Calculated properties

With r2SCAN, we obtain for orthorhombic ordered Al$_2$SiSe$_{0.5}$S$_{0.5}$ (Aem2, No. 39) a hole mass (harmonic mean over directions) of 0.396 m_e and an energy relative to the I-4 order of 33.30 meV/atom.